DFT results

orthorhombic LaTaO4 (010) surface (No. 36), 15.0 Å thick film
functional: PBE
surface energy: 0.7 J/m²

chalcopyrite CuInSe2 (I-42d), (110) surface, 6.2 Å film
functional: SevenNet-l3i5 (machine-learned potential)
surface energy: 0.3 J/m²

NiO (P42/mmc), (101) surface, 4.9 Å film
functional: PBEsol
surface energy: 1.1 J/m²

monoclinic Ni2Cu5 (100) surface (No. 12), 12.3 Å thick film
functional: r²SCAN
surface energy: 2.0 J/m²

MnP-type PdGe (001) surface, 9.3 Å thick film
functional: PBEsol
surface energy: 1.5 J/m²

monoclinic Ba2LaTaO6 (010) surface (No. 12), 9.1 Å thick film
functional: PBEsol
surface energy: 1.2 J/m²

wurtzite ZnS (10-10) surface (No. 186), 13.1 Å thick film
functional: optB86b-vdW
remark: doubtful: it includes the strain energy of another functional's geometry
surface energy: 0.6 J/m²

C40 VSi2 (0001) surface, 10.6 Å thick film
functional: r²SCAN
remark: doubtful: it includes the strain energy of another functional's geometry
surface energy: 2.1 J/m²

GaBAl2As2Sb2 (Cm), (010) surface, 10.0 Å film
functional: LDA
remark: doubtful: it includes the strain energy of another functional's geometry
surface energy: 0.7 J/m²

rhombohedral Sn4As3 (10-11) surface (No. 166), 3.6 Å thick film
functional: PBE
surface energy: 0.5 J/m²

L10 NiCu (110) surface (No. 123), 14.0 Å thick film
functional: PBE
surface energy: 2.2 J/m²

Y2AlSi2 (Immm), (100) surface, 10.2 Å film
functional: r²SCAN
surface energy: 1.5 J/m²

cubic Ag (001) surface (No. 225), 6.1 Å thick film
functional: SCC-DFTB (tight binding)
surface energy: 1.2 J/m²
observed: Ag (Fm-3m): mean surface energy 1.13 J/m² (solid-vapor)

chalcopyrite CdSnAs2 (I-42d), (110) surface, 4.3 Å film
functional: PBEsol
surface energy: 0.5 J/m²

tetragonal Mg3ZnO4 (110) surface (No. 123), 6.3 Å thick film
functional: PBEsol
surface energy: 0.9 J/m²

orthorhombic LiBC5 (010) surface (No. 38), 15.3 Å thick film
functional: PBE
surface energy: 3.2 J/m²